| Formula | Space group | Case | Theory | Remark | Result |
|---|---|---|---|---|---|
| Bi2NiGaO6 | R3 | evaluated at temperature T = 600 K | r2SCAN+U | - | κL 2.4 W/(m·K); lattice thermal conductivity κ_pure of isotopically pure material 2.4 W/(m·K); lattice thermal conductivity at a grain size of 100 nm 1.9 W/(m·K); lattice thermal diffusivity αL 0.74 mm²/s; isochoric heat capacity per unit volume 3.22 MJ/(m³ K); specific-heat-weighted anharmonic phonon linewidth in percent of frequency 7.9 |
| Hg3O2Cl2 | P21/c | electrons | r2SCAN+SOC | The undoped crystal's own electrons and holes change the coefficient by 10 μV/K or more up to 10¹⁸ per cm³ at 600 K and up to 10¹⁹ at 900 K, and the second set's often at heavier doping and lower temperature too. Those values hang on the gap, and on giving electrons and holes the same relaxation time. r2SCAN usually makes a gap too narrow. HSE06 gives these bands a gap of 1.29 eV | absolute Seebeck coefficient S(T = 900 K) at doping level N = 1e+18 cm⁻³ -256 uV/K; absolute Seebeck coefficient S(T = 900 K) at doping level N = 1e+19 cm⁻³ -250 uV/K; absolute Seebeck coefficient S(T = 900 K) at doping level N = 1e+20 cm⁻³ -111 uV/K |
| FeSn2(CN)6 | P-3 | - | r2SCAN+rVV10 | without LO-TO splitting | highest Γ-point phonon frequency 2188 cm-1 |
| KLaGeSe4 | P21 | - | r2SCAN and r2SCAN+rVV10 | signs depend on the cell's orientation | EO coefficient r22 -3.79 pm/V; EO coefficient r32 1.80 pm/V; EO coefficient r52 -0.82 pm/V; EO coefficient r12 0.80 pm/V; EO coefficient r61 0.74 pm/V; EO coefficient r43 0.67 pm/V |